DFT results

transition-state theory on PBEsol with r2SCAN+rVV10's prefactor gives a single molybdenum adatom on Al(111) whose surface layer is a quarter W (remark: not checked against measurements; a lower route may have been missed; the adatom is partly embedded, or the surface buckles under it; the added element's arrangement is assumed) a hopping rate per path in the easiest direction at 25 °C of 7.7e-28 s⁻¹, a hopping rate per path in the easiest direction at 100 °C of 8.9e-20 s⁻¹, a hopping rate per path in the easiest direction at 250 °C of 1.4e-10 s⁻¹ and a hopping rate per path in the easiest direction at 400 °C of 1.7e-05 s⁻¹. transition-state theory on RPBE with r2SCAN+rVV10's prefactor predicts that a single Al atom adsorbed on the Ir(111) surface at a biaxial tensile strain of 1.5% (remark: not checked against measurements) has a hopping rate per path in the easiest direction at 25 °C of 1.5e+08 s⁻¹, a hopping rate per path in the easiest direction at 100 °C of 1.2e+09 s⁻¹, a hopping rate per path in the easiest direction at 250 °C of 1.3e+10 s⁻¹ and a hopping rate per path in the easiest direction at 400 °C of 4.9e+10 s⁻¹. transition-state theory on RPBE with PBEsol's prefactor gives an isolated Cl adatom on Pd(100) (remark: the same calculation in r2SCAN+rVV10 missed its lab check on barriers; the slab's magnetism may be an artefact; only a scale, as the barrier is under 3 kT) a hopping rate per path in the easiest direction at 25 °C of 1.7e+11 s⁻¹, a hopping rate per path in the easiest direction at 100 °C of 2.8e+11 s⁻¹, a hopping rate per path in the easiest direction at 250 °C of 4.9e+11 s⁻¹ and a hopping rate per path in the easiest direction at 400 °C of 6.8e+11 s⁻¹. transition-state theory on PBEsol with r2SCAN+rVV10's prefactor gives a single Pt atom adsorbed on the Cu(110) surface at a biaxial tensile strain of 3% (remark: not checked against measurements; the adatom is metastable, as it's lower once it enters or rearranges the surface) a hopping rate per path in the easiest direction at 25 °C of 9100 s⁻¹, a hopping rate per path in the easiest direction at 100 °C of 420000 s⁻¹, a hopping rate per path in the easiest direction at 250 °C of 3.3e+07 s⁻¹ and a hopping rate per path in the easiest direction at 400 °C of 3.7e+08 s⁻¹. transition-state theory on rev-vdW-DF2 with r2SCAN+rVV10's prefactor gives a single Pt adatom on monolayer WS2 (remark: the same calculation in r2SCAN+rVV10 missed its lab check on barriers) a hopping rate per path in the easiest direction at 25 °C of 23000 s⁻¹, a hopping rate per path in the easiest direction at 100 °C of 1.1e+06 s⁻¹, a hopping rate per path in the easiest direction at 250 °C of 9.6e+07 s⁻¹ and a hopping rate per path in the easiest direction at 400 °C of 1.1e+09 s⁻¹. transition-state theory on RPBE with r2SCAN+rVV10's prefactor gives an isolated Ga adatom on Au(111) (remark: the same calculation in r2SCAN+rVV10 missed its lab check on barriers; only a scale, as the barrier is under 3 kT) a hopping rate per path in the easiest direction at 25 °C of 2.2e+11 s⁻¹, a hopping rate per path in the easiest direction at 100 °C of 3.3e+11 s⁻¹, a hopping rate per path in the easiest direction at 250 °C of 5.3e+11 s⁻¹ and a hopping rate per path in the easiest direction at 400 °C of 7e+11 s⁻¹. transition-state theory on PBEsol with r2SCAN+rVV10's prefactor gives a single Ni adatom on Nb(100) (remark: the same calculation in r2SCAN+rVV10 missed its lab check on barriers) a hopping rate per path in the easiest direction at 25 °C of 3e-05 s⁻¹, a hopping rate per path in the easiest direction at 100 °C of 0.074 s⁻¹, a hopping rate per path in the easiest direction at 250 °C of 540 s⁻¹ and a hopping rate per path in the easiest direction at 400 °C of 75000 s⁻¹. transition-state theory on r2SCAN+rVV10 predicts that an isolated P adatom on Ag(100) (remark: this method missed its lab check on barriers) has a hopping rate per path in the easiest direction at 25 °C of 1.1e-05 s⁻¹, a hopping rate per path in the easiest direction at 100 °C of 0.038 s⁻¹, a hopping rate per path in the easiest direction at 250 °C of 420 s⁻¹ and a hopping rate per path in the easiest direction at 400 °C of 73000 s⁻¹. transition-state theory on PBEsol with r2SCAN+rVV10's prefactor predicts that a lone Ni adatom on F/Si(111) with every first-layer Si atom bearing one F (remark: the same calculation in r2SCAN+rVV10 missed its lab check on barriers; it lies within the top layers, so is no ordinary adatom; the saddle lies beneath the surface; an idealized termination) has a hopping rate per path in the easiest direction at 25 °C of 1.8e+10 s⁻¹, a hopping rate per path in the easiest direction at 100 °C of 5.5e+10 s⁻¹ and a hopping rate per path in the easiest direction at 250 °C of 2e+11 s⁻¹. transition-state theory on RPBE with PBEsol's prefactor predicts that a single Sn adatom on Hf(0001) (remark: the same calculation in r2SCAN+rVV10 missed its lab check on barriers; the slab's magnetism may be an artefact) has a hopping rate per path in the easiest direction at 25 °C of 3.2e+09 s⁻¹, a hopping rate per path in the easiest direction at 100 °C of 1.1e+10 s⁻¹ and a hopping rate per path in the easiest direction at 250 °C of 4.8e+10 s⁻¹. transition-state theory on HSE06//r2SCAN+rVV10 with r2SCAN+rVV10's prefactor gives a single Na adatom on monolayer MoSe2 (remark: the same calculation in r2SCAN+rVV10 missed its lab check on barriers; only a scale, as the barrier is under 3 kT) a hopping rate per path in the easiest direction at 250 °C of 1.9e+11 s⁻¹ and a hopping rate per path in the easiest direction at 400 °C of 3.4e+11 s⁻¹. transition-state theory on r2SCAN+rVV10 with PBEsol's prefactor gives a single cobalt adatom on the (111) surface of rhodium with quarter-monolayer carbon coverage (remark: not checked against measurements; the search for paths was incomplete; the slab's magnetism may be an artefact; the added element's arrangement is assumed) a hopping rate per path in the easiest direction at 25 °C of 8.3e-08 s⁻¹, a hopping rate per path in the easiest direction at 100 °C of 0.00085 s⁻¹, a hopping rate per path in the easiest direction at 250 °C of 32 s⁻¹ and a hopping rate per path in the easiest direction at 400 °C of 11000 s⁻¹. transition-state theory on rev-vdW-DF2 with r2SCAN+rVV10's prefactor predicts that a single Os adatom on bare α-Al2O3(0001) (remark: the same calculation in r2SCAN+rVV10 missed its lab check on barriers) has a hopping rate per path in the easiest direction at 25 °C of 150000 s⁻¹, a hopping rate per path in the easiest direction at 100 °C of 4.4e+06 s⁻¹, a hopping rate per path in the easiest direction at 250 °C of 2.1e+08 s⁻¹ and a hopping rate per path in the easiest direction at 400 °C of 1.7e+09 s⁻¹. transition-state theory on rev-vdW-DF2 with r2SCAN+rVV10's prefactor gives a Co adatom on bare TaC(100) (remark: the same calculation in r2SCAN+rVV10 missed its lab check on barriers; functionals disagree on its spin; only a scale, as the barrier is under 3 kT) a hopping rate per path in the easiest direction at 250 °C of 1e+11 s⁻¹ and a hopping rate per path in the easiest direction at 400 °C of 1.7e+11 s⁻¹. transition-state theory on PBEsol with r2SCAN+rVV10's prefactor predicts that an isolated Sn adatom on W(100) (remark: the same calculation in r2SCAN+rVV10 missed its lab check on barriers) has a hopping rate per path in the easiest direction at 25 °C of 7.4e-09 s⁻¹, a hopping rate per path in the easiest direction at 100 °C of 0.00011 s⁻¹, a hopping rate per path in the easiest direction at 250 °C of 6.4 s⁻¹ and a hopping rate per path in the easiest direction at 400 °C of 2800 s⁻¹. transition-state theory on RPBE with PBEsol's prefactor gives a single Ga adatom on Ru(10-10) (remark: the same calculation in r2SCAN+rVV10 missed its lab check on barriers; the program warned about an electronic state; the slab's magnetism may be an artefact) a hopping rate per path in the easiest direction at 25 °C of 3.3e+07 s⁻¹, a hopping rate per path in the easiest direction at 100 °C of 4.1e+08 s⁻¹, a hopping rate per path in the easiest direction at 250 °C of 7.1e+09 s⁻¹ and a hopping rate per path in the easiest direction at 400 °C of 3.4e+10 s⁻¹. transition-state theory on r2SCAN+rVV10 gives an isolated Ag adatom on Mo(211) (remark: this method missed its lab check on barriers; the slab's magnetism may be an artefact) a hopping rate per path in the easiest direction at 25 °C of 2.3e+08 s⁻¹, a hopping rate per path in the easiest direction at 100 °C of 1.3e+09 s⁻¹, a hopping rate per path in the easiest direction at 250 °C of 8.9e+09 s⁻¹ and a hopping rate per path in the easiest direction at 400 °C of 2.6e+10 s⁻¹. transition-state theory on PBEsol gives an isolated Sb adatom on Ti(0001) (remark: the same calculation in r2SCAN+rVV10 missed its lab check on barriers; the program warned about an electronic state) a hopping rate per path in the easiest direction at 25 °C of 6.7e+10 s⁻¹. transition-state theory on rev-vdW-DF2 with r2SCAN+rVV10's prefactor predicts that a Na adatom on bare TiN(100) (remark: the same calculation in r2SCAN+rVV10 missed its lab check on barriers; the program warned about an electronic state) has a hopping rate per path in the easiest direction at 25 °C of 5.8e+10 s⁻¹. transition-state theory on RPBE with r2SCAN+rVV10's prefactor gives a single Mn atom adsorbed on Ta(110) at a biaxial strain of −3% (remark: not checked against measurements) a hopping rate per path in the easiest direction at 25 °C of 5.7e+07 s⁻¹, a hopping rate per path in the easiest direction at 100 °C of 4.9e+08 s⁻¹, a hopping rate per path in the easiest direction at 250 °C of 5.6e+09 s⁻¹ and a hopping rate per path in the easiest direction at 400 °C of 2.2e+10 s⁻¹. transition-state theory on r2SCAN+rVV10 with RPBE's prefactor gives a single Mn atom adsorbed on the Ni(111) surface at a biaxial tensile strain of 1.5% (remark: not checked against measurements; only a scale, as the barrier is under 3 kT) a hopping rate per path in the easiest direction at 100 °C of 1.6e+11 s⁻¹, a hopping rate per path in the easiest direction at 250 °C of 3.2e+11 s⁻¹ and a hopping rate per path in the easiest direction at 400 °C of 4.7e+11 s⁻¹. transition-state theory on rev-vdW-DF2 with r2SCAN+rVV10's prefactor gives one gallium atom adsorbed on a 1T-phase SnS2 monolayer (remark: the same calculation in r2SCAN+rVV10 missed its lab check on barriers; only a scale, as the barrier is under 3 kT) a hopping rate per path in the easiest direction at 400 °C of 1.5e+11 s⁻¹. transition-state theory on HSE06//r2SCAN+rVV10 predicts that one rhenium atom adsorbed on a 1T-phase HfS2 monolayer (remark: the same calculation in r2SCAN+rVV10 missed its lab check on barriers; the prefactor is assumed, and may be tenfold off) has a hopping rate per path in the easiest direction at 25 °C of 1.3 s⁻¹, a hopping rate per path in the easiest direction at 100 °C of 560 s⁻¹, a hopping rate per path in the easiest direction at 250 °C of 630000 s⁻¹ and a hopping rate per path in the easiest direction at 400 °C of 3.3e+07 s⁻¹. transition-state theory on RPBE with r2SCAN+rVV10's prefactor gives an isolated Si adatom on Os(0001) (remark: the same calculation in r2SCAN+rVV10 missed its lab check on barriers) a hopping rate per path in the easiest direction at 25 °C of 2.8e+06 s⁻¹, a hopping rate per path in the easiest direction at 100 °C of 5.2e+07 s⁻¹, a hopping rate per path in the easiest direction at 250 °C of 1.5e+09 s⁻¹ and a hopping rate per path in the easiest direction at 400 °C of 9.2e+09 s⁻¹.